Calculated properties

PBEsol run on thallium niobate (P4mm) (remark: doubtful: it relaxed to a cell whose proportions differ from the given one's by over 8%) finished: calculated smallest direct gap = 2.543 eV
OFR2 run on Ti₂Ru₃IrAl₂ (P4/mmm) finished: volume = 13.8 Å³/atom
r²SCAN run on Mo₂SSe₂Te (P3m1), keeping the Sn₂SSe₂Te lattice finished: electronic density of states near the Fermi level (within about 0.2 eV) = 0.542 states/eV per atom, spin polarization near the Fermi level = 95.70 %, max. atomic spin moment ms = 2.129 μ_B
SevenNet-0 (machine-learned potential) run on CsSrCO3F (P-6m2), +0.75% biaxial strain in the (11-20) plane finished: total energy per atom referenced to zero strain = 0.507 meV atom⁻¹, average in-plane stress (tensile positive) = 0.585 GPa
PET-OMAD-S (machine-learned potential) run on MgTi₂Ir (Fm3̄m) (remark: without LO-TO splitting) finished: maximum zone-center phonon frequency (no LO-TO splitting) = 344 cm⁻¹
PET-OMat-S (machine-learned potential) run on FePt (P4/nmm) (remark: without LO-TO splitting) finished: maximum zone-center phonon frequency (no LO-TO splitting) = 252 cm⁻¹
r²SCAN run on MgZnSn₂As₄ (I4̄), (100) plane strained biaxially by +2% finished: volume = 26.9 Å³/atom
WC run on zinc-blende CdS (F-43m), +2% biaxial strain in the (111) plane finished: total energy per atom referenced to zero strain = 5.998 meV atom⁻¹, average in-plane stress (tensile positive) = 1.941 GPa
MS-PBEl run on Nb₅Pt (C2/m) finished: formation energy per atom = -0.28 eV per atom
r²SCAN run on AlB (R3̄m), keeping the MgB lattice finished: average nearest-neighbor distance ⟨dNN⟩ = 2.147 Å, mean bond length between the Al site and its 6 nearest neighbours = 2.518 Å
PBEsol run on WMo2 (P-1), +3% biaxial strain in the (010) plane finished: minimum optical phonon frequency ω_min at the Γ point (imaginary modes negative) = 116.3 cm⁻¹
MACE-MPA-0 (machine-learned potential) run on Ta2NbWC2 (P3m1) finished: formation energy per atom = -0.45 eV per atom